Calculated properties

[DFT-r2SCAN] SrMgZn [P4/nmm], (100) surface, 9.0 Å film (remark: doubtful): DOS within ~0.2 eV of EF = 0.730 states/eV per atom
[DFT-PBEsol] Fe2PtPd [P4/mmm], (110) surface, 9.5 Å film: DOS within ~0.2 eV of EF = 0.828 states/eV per atom, spin polarization near EF = -60.36 %, maximum site-projected spin moment = 3.155 Bohr magnetons
[LDA (VWN)] Mg3AuZn2(110) surface [P4/mmm], 9.3 Å thick (remark: doubtful): DOS within ~0.2 eV of EF = 0.364 states/eV per atom
[DFT-r2SCAN] ScZrRuGa [P4mm], (110) surface, 11.5 Å film: DOS within ~0.2 eV of EF = 0.618 states/eV per atom